Compound  System  Theory  Remark  Result
a-InGaZnO4 at a low density of 5.53 g/cm³  O atom (bonded to 1 In, 1 Ga and 2 Zn; 2.86 Å from the defect) at interstitial H (charge +1; as a hydroxyl; nearest metals Zn at 2.4 Å, Ga at 2.5 Å, Ga at 2.5 Å, In at 2.6 Å and In at 3.0 Å)  r²SCAN  such values missed their lab check; a learned potential made the glass  ¹⁷O C_Q -3.39 MHz; electric field gradient asymmetry parameter 0.64
oxygen-deficient m-Hf0.25Zr0.75O2, S.G. P21/c, 4.69% of the oxygen sublattice vacant without charge compensation  zero external stress, random alloy modelled by one Zr24Hf8O61 SQS  r²SCAN+rVV10  -  mean atomic charge of Hf from Bader analysis 2.72 e; mean atomic charge of Zr from Bader analysis 2.53 e; mean atomic charge of O from Bader analysis -1.35 e
reaction Ni(iPr-amd)* + H* → Ni* + HiPr-amd* on Ni/Si-terminated NiSi(111)  HiPr-amd: N,N'-diisopropylacetamidine, iPr-amd: N,N'-diisopropylacetamidinate  r²SCAN+rVV10//rev-vdW-DF2  this method puts whole depositions too far uphill  reaction energy at infinite separation of the adsorbed species 0.30 eV
gas-phase reaction MoO2Br2 + Si(OOH)(OSiH3)3 → MoO(OOSi(OSiH3)3)(OH)Br2  second reactant: a molecular model of a hydroperoxide; surface modeled: silica  ωB97M-V//ωB97X-D3(BJ)  not checked against measurements; the new group bends back onto the metal, which a surface may not allow  molar reaction enthalpy ΔrH at T = 298 K -18.2 kJ mol⁻¹; free enthalpy of reaction ΔrG at 100 °C and 1 bar 66.2 kJ mol⁻¹; free enthalpy of reaction ΔrG at 200 °C and 1 bar 88.7 kJ mol⁻¹; free enthalpy of reaction ΔrG at 300 °C and 1 bar 110.7 kJ mol⁻¹; free enthalpy of reaction ΔrG at 400 °C and 1 bar 132.5 kJ mol⁻¹
the reaction RuCl2(CO)* → RuCl2* + CO* on Ru(0001)  -  harmonic transition-state theory on RPBE//rev-vdW-DF2  -  decadic logarithm of the forward rate coefficient in s⁻¹ at 200 °C 12.7; decadic logarithm of the forward rate coefficient in s⁻¹ at 300 °C 12.7; decadic logarithm of the forward rate coefficient in s⁻¹ at 400 °C 12.8; log₁₀(k_−1/s⁻¹), reverse step, per site with θ = 1 for each reacting adsorbate, T = 300 °C 6.7
Al2O3  primary O recoil, corundum lattice, 190-atom box at 0 K, 56.3 eV transferred to an atom with 4 bonds to Al, knock-on direction roughly 3° from [10-10], 39° from heading straight at a bonded atom, O atom 2.9 Å ahead lying 0.2 Å off the initial line of flight, single simulation  r²SCAN molecular dynamics  -  E_kin of the PKA at 2.59 fs 51.25 eV; E_kin of the PKA at 3.91 fs 45.22 eV; E_kin of the PKA at 5.78 fs 39.68 eV; E_kin of the PKA at 8.32 fs 34.10 eV; E_kin of the PKA at 12.29 fs 20.96 eV; E_kin of the PKA at 18.98 fs 10.52 eV
4H-SiC  antimony-for-carbon substitution, 4H, C(h) site, q = +1  GGA-PBEsol  from a small supercell, whose images affect the defect strongly  smallest eigenvalue of the on-site force-constant matrix of Sb 26.1 eV/Å²; on-site IFC of Sb (intermediate axis) 26.6 eV/Å²; on-site IFC of Sb (stiffest axis) 26.6 eV/Å²
isolated Ru adatom on O-terminated TiN(111) (a full O monolayer in place of the next N layer)  -  r²SCAN+rVV10  an idealized termination  shortest distance to an O atom at the transition state of the lowest-barrier hop 2.10 Å; adatom height at the transition state of the easiest hop, relative to the clean surface's outermost atom 1.36 Å; Bader charge at the saddle point of the lowest-barrier hop 0.66 e; absolute Hirshfeld spin moment of the adatom at the saddle point of the easiest hop 2.06 Bohr magnetons